crystal & symmetry & system & theory & remark & result \\
\hline
tetragonal La$_{2}$CoPt$_{3}$Ge$_{4}$ (lanthanum cobalt platinum germanide) & P$\bar{4}$m2 & FM ordering & DFT-r2SCAN & doubtful: it includes the strain energy of another functional's geometry & heat of formation -0.94 eV atom⁻¹ \\
tetragonal BaAl$_{2}$ZrO$_{6}$ (barium aluminum zirconium oxide) & P4/mmm & pressure: 20 GPa & optB88-vdW & - & V/N 9.8 Å3/atom \\
cubic Li$_{2}$PtH$_{6}$ (lithium hexahydridoplatinate(IV)) & Fm$\bar{3}$m & -2% [110] uniaxial strain & DFT-HSE06 & - & calculated minimum direct band gap 5.488 eV; energy difference ΔE with respect to the unstrained lattice 0.827 meV atom⁻¹; stress along the uniaxial loading direction (positive for tension) -1.401 GPa \\
SnZnO2 & P21/m & - & r2SCAN+rVV10 & doubtful: it includes the strain energy of another functional's geometry & heat of formation -1.43 eV atom⁻¹ \\